When the (100) facet of CaFe2O4-type BaGd₂O₄ (half a layer of Ba termination above O, from the bulk band edges) is calculated with HSE06, the electron affinity χ is -0.66 eV.
When a vacant W site neighboring substitutional Re on the W site (Va_{W}–Re_{W}) in 2H-tungsten diselenide is calculated with HSE06 (remark: at or just beyond a band edge in HSE06), the (1+/0) donor level above the valence band is -0.01 eV, the (1+/0) donor level below the conduction band is 1.46 eV, the (2-/3-) triple acceptor level above the valence band is 1.48 eV and the (2-/3-) triple acceptor level below the conduction band is -0.03 eV.
We ran HSE06 on the (100) facet of Ba₄SrSn₅O₁₅ (space group P4/mmm) (Ba₄SrO₅ termination above Sn₅O₁₀, from the bulk band edges) and found that its electron affinity χ is 2.29 eV.
When the (010) facet of Ba₃BiRuIrO₉ (space group Cc) (half a layer of Ba₂Bi₂O₂ termination above 4 O) is calculated with r²SCAN, the vertical relaxation of surface oxygen (negative towards the centre of the slab) is -0.10 Å, the vertical relaxation of surface bismuth (negative towards the centre of the slab) is -0.09 Å and the vertical relaxation of surface barium (negative towards the centre of the slab) is -0.33 Å.
We ran DD-RSH-CAM on a H interstitial defect (Hᵢ) in ordered Hg₀.₂₅Cd₀.₇₅S (space group P4̄3m) and found that its (1+/0) donor level above the valence band is 2.10 eV and its (1+/0) donor level below the conduction band is 0.01 eV.
We ran HSE06 on the (001) surface of BaSm2PtO5 (space group P4/mbm) (ending in half a plane of O over Sm2O, from the bulk band edges) (remark: 4f levels left out) and found that its electron affinity χ is 2.43 eV.
When a vacant Zn site (Va_{Zn}) in ordered ZnTe₀.₈S₀.₂ (space group Imm2) (under growth conditions most conducive to the defect, on the 2a site at (0, 0, 0)) is calculated with r²SCAN+rVV10 with HSE06 band edges (remark: further charges may be stable), the formation energy ΔE_f with the Fermi level at the center of the bandgap is 0.23 eV.
When substitutional Al on the Si site (Al_{Si}) in Sr₈PtSi₂O₁₄ (space group C2) is calculated with r²SCAN with HSE06 band edges (remark: further charges may be stable), the ZPL energy for electron capture by the 0 charge state is 3.05 eV, the relaxation energy E_rel (electron capture, initial charge 0) is 0.86 eV, the mean phonon energy ħω for electron capture at q = 0 is 63 meV, the lower bound on the HR factor for electron capture at charge 0 is 13.6, the classical electron capture barrier for charge state 0 is 1.40 eV and the emission peak energy for radiative electron capture in charge state 0 is 2.19 eV.
We ran r²SCAN on the (101̄0) facet of YIr₃Ga₂ (space group P6/mmm) (half a layer of Ir termination above Ga) and found that its isotropic surface stress f (tensile positive) is 1.9 N/m.
When Al on Zn's site in SrZn2As2 (space group P-3m1) is calculated with r²SCAN with HSE06 band edges, the (1+/0) donor level above the valence band is 1.14 eV and the (1+/0) donor level below the conduction band is 0.01 eV.
When Zn₄P₆N₁₂S (space group I4̄3m) is calculated with r²SCAN with HSE06 band edges, the p-type doping limit above the VBM is 1.02 eV and the n-type pinning energy below the conduction band minimum is 2.48 eV.
We ran r²SCAN+rVV10 with HSE06 band edges on an Ag interstitial defect (Agᵢ) in zinc-blende indium phosphide (space group F4̄3m) and found that its (1+/0) donor level above the valence band is 1.41 eV and its (1+/0) donor level below the conduction band is 0.01 eV.
We ran HSE06 on substitutional Te on the As site neighboring substitutional N on the As site (Te_{As}–N_{As}) in cubic gallium arsenide and found that its pairing energy (Fermi energy at the valence band edge, > 0 is attractive) is 0.07 eV, its pairing energy (Fermi energy at mid-gap, > 0 is attractive) is 0.07 eV, its pairing energy (Fermi energy at the conduction band edge, > 0 is attractive) is 0.07 eV and its pairing energy (neutral pair from neutral constituents, > 0 is attractive) is 0.07 eV.
When substitutional Al on the Ge site (Al_{Ge}) in Cd₂GeSiP₄ (space group I4̄) (at the defect's most favorable μ limit) is calculated with r²SCAN with HSE06 band edges, the formation energy ΔE_f with the Fermi level at the center of the bandgap is 0.02 eV.
When a vacant Au site (Va_{Au}) in CuAuGa₂O₄ (space group P6̄m2) is calculated with r²SCAN with HSE06 band edges, the (0/1-) acceptor level above the valence band is 0.06 eV and the (0/1-) acceptor level below the conduction band is 1.43 eV.
We ran r²SCAN with HSE06 band edges on substitutional Cl on the S site (Cl_{S}) in yttrium thiophosphate (space group I4₁/acd) (32g site at (0.09, 0.11, 0.0)) (remark: further charges may be stable) and found that its free-to-bound emission linewidth at room temperature (hole capture in charge state -1) is 0.49 eV.
We ran r²SCAN with HSE06 band edges on Cl on F's site in K2GeF6 (space group P-3m1) (remark: further charges may be stable) and found that its emission bandwidth at room temperature for electron capture by a center of charge +1 is 0.86 eV.
When the (101) facet of BaLa₂Ta₂N₆ (space group I4/mmm) (half a layer of Ba termination above N) is calculated with r²SCAN, the surface energy γ is 1.13 J m⁻².
We ran r²SCAN with HSE06 band edges on substitutional C on the O site (C_{O}) in orthorhombic scandium molybdate (8d site (0.17, 0.36, 0.2)) (remark: further charges may be stable) and found that its number of unpaired electrons in the -2 charge state is 0.00.
When Zn vacancy in CdZn3Se4 (space group P-4m2) (site 2f at 0.5 0.5 0.26) is calculated with r²SCAN+rVV10 with HSE06 band edges (remark: further charges may be stable), the (1-/2-) double acceptor level above the valence band is 0.87 eV and the (1-/2-) double acceptor level below the conduction band is 1.23 eV.
When the (001) facet of CuGa₄AlTe₈ (space group P4̄2m) (half a layer of Cu termination above 2 Te, from the bulk band edges) is calculated with HSE06, the electron affinity χ is 4.32 eV.
We ran r²SCAN with HSE06 band edges on Ge on P's site in alpha-FeP4 (space group P21/c) (site 4e at 0.07 0.72 0.86, in the growth that favours it most) and found that its formation energy ΔE_f with the Fermi level at the center of the bandgap is 0.71 eV.
When the (001) facet of Sm₂OS₂ (space group P2₁/c) (S termination above S and O, from the bulk band edges) is calculated with r²SCAN (remark: 4f levels left out), the valence band maximum below the vacuum level is 6.28 eV.
We ran r²SCAN on Pd₇Se₂ (space group P2₁/c) and found that its Pd–Se nearest-neighbor distance is 2.45 Å.
We ran r²SCAN on the (010) facet of LaPdAl₂ (space group Cmcm) (La termination above 2 Al) and found that its surface energy γ is 1.03 J m⁻².
When substitutional Cr on the Ge site (Cr_{Ge}) in BeGeN₂ (space group Pna2₁) is calculated with r²SCAN with HSE06 band edges, the (1-/2-) double acceptor level above the valence band is 4.44 eV and the (1-/2-) double acceptor level below the conduction band is 0.59 eV.
We ran r²SCAN+rVV10 on the (010) facet of CuMnInTe₃ (space group Cm) (CuMnInTe₃ termination above CuMnInTe₃, from the bulk band edges) and found that its electron affinity χ is 4.06 eV.
When the (101̄7) facet of ordered Mg₀.₅Cd₀.₅O (space group R3̄m) (half a layer of O termination above Mg and, on the other side, half a layer of O termination above Cd) is calculated with r²SCAN, the surface energy γ̄ (mean of top and bottom surfaces) is 1.24 J m⁻², the occupied surface-state energy relative to the VBM is 0.54 eV, the energy of the lowest unoccupied surface state below the CBM is 0.31 eV and the mean surface stress (f_xx + f_yy)/2 (tension positive) is 1.6 N/m.
When interstitial H in Sr2SnS4 (space group Ama2) is calculated with HSE06, the (1+/1-) transition level above the valence band is 2.52 eV and the (1+/1-) transition level below the conduction band is 1.09 eV.
When a vacant I site (Va_{I}) in RbMgAsI₆ (space group P312) is calculated with DD-RSH-CAM, the (1+/0) donor level above the valence band is 2.14 eV, the (1+/0) donor level below the conduction band is 1.88 eV, the (0/1-) acceptor level above the valence band is 2.74 eV and the (0/1-) acceptor level below the conduction band is 1.28 eV.
When the (100) surface of Sr4Mn3O10 (space group Cmce) (ending in half a plane of O over 2 O and Sr4Mn3O4) is calculated with r²SCAN+U, the surface energy γ is 1.19 J m⁻².
When a neutral vacant Mg site (Va_{Mg}) in D019 Mg₀.₂₅Cd₀.₇₅ (Mg-rich conditions) is calculated with r²SCAN, the unrelaxed E_form is 0.45 eV.